First-principles data

Q: What does hybrid DFT (HSE06) give for Rb$_{4}$Na$_{2}$Pd$_{3}$H$_{6}$ [C2/m]?
A: The calculated direct band gap is 1.01 eV.